Calculated properties

## Ti4Mo(001) slab in P2_1/m, d_slab = 8.0 Å
HSE06 hybrid DFT results
remark: doubtful: it includes the strain energy of another functional's geometry
surface energy γ: 1.82 J/m²